Calculated properties

an isolated pair of neutral Sn and I atoms, lowest electronic state found, head-on collision, by centre-of-mass energy; scalar-relativistic r2SCAN (remark: not checked against measurements); r_min(E = 1000 eV): 0.739 Å; r_min(E = 3000 eV): 0.532 Å
an isolated pair of neutral Nb and Ru atoms, lowest electronic state found, head-on collision, by centre-of-mass energy; scalar-relativistic Hartree-Fock (remark: not checked against measurements); r_min(E = 3000 eV): 0.4786 Å